Simulation summary

Calculations on the (010) surface of NiAgSe3 [C2/m] (5.8 Å film) with PBEsol yield an E$_{vac}$ − E$_F$ of 5.3 eV.
Calculations on a slab model of the (10$\bar{1}$0) surface of Y$_3$PSe$_2$ (about 14 Å thick ({211} on the underlying cubic axes), with La for the outermost Y) with MS-B86bl yield an E$_{vac}$ − E$_F$ of 2.5 eV.
Calculations on a slab model of the (001) surface of Y$_6$Ru$_5$Ag (about 7 Å thick ({110} on the underlying cubic axes)) with HISS yield an E$_{vac}$ − E$_F$ of 3.8 eV.
Calculations on a (110) slab of Ti$_2$TaSb [P4/mmm, no. 123] (7.3 Å film) with r2SCAN yield an E$_{vac}$ − E$_F$ of 4.3 eV.
With r²SCAN+D3(BJ), we obtain for a (110) slab of RuPt$_4$Pd [P4/mmm, no. 123] (5.8 Å film) an E$_{vac}$ − E$_F$ of 5.4 eV.
With r2SCAN, we obtain for a (100) slab of TaSi$_2$C$_3$ [I$\bar{4}$m2, no. 119] (4.8 Å film) an E$_{vac}$ − E$_F$ of 4.5 eV.
With PBEsol, we obtain for the (110) surface of Ti3SiO [Cmcm] (9.0 Å film) an E$_{vac}$ − E$_F$ of 3.7 eV.
With r²SCAN+D3(BJ)-ATM, we obtain for a (101) slab of ScV$_2$Ga$_4$ [I4/mmm, no. 139] (8.0 Å film) an E$_{vac}$ − E$_F$ of 4.8 eV.
Calculations on a (11$\bar{2}$0) slab of HfZrCTe [P$\bar{3}$m1, no. 164] (5.2 Å film) with PBEsol yield an E$_{vac}$ − E$_F$ of 3.9 eV.
With PBEsol, we obtain for a (100) slab of Ba$_4$Bi$_2$O [I4mm, no. 107] (7.8 Å film) an E$_{vac}$ − E$_F$ of 2.7 eV.
Calculations on a (0001) slab of Pd$_3$AuSb$_8$ [R$\bar{3}$, no. 148] (7.5 Å film) with HSE06 yield an E$_{vac}$ − E$_F$ of 4.8 eV.
With HSE12s, we obtain for a (100) slab of Pt$_2$CuIn [I4/mmm, no. 139] (4.0 Å film) (remark: doubtful: the k-mesh, or the interpolation on it, may be too coarse) an E$_{vac}$ − E$_F$ of 4.8 eV.